{"formula": "H at the Mo(110)/bilayer graphene coincidence interface", "case": "most stable solute position, coverage one atom per 1.12 nm², 16:22 matching of surface cells, rotation 6.2°, graphene strain -0.1% and -2.6%", "xc": "r2SCAN+rVV10", "remark": "an idealized interface, with no sites tried inside the graphene", "distance between the hydrogen solute and its closest molybdenum neighbor [Å]": 1.88, "distance between the hydrogen solute and its closest carbon neighbor [Å]": 2.31, "Bader charge on the H solute atom [e]": -0.47, "Voronoi polyhedral volume of the H solute atom [Å^3]": 10.3}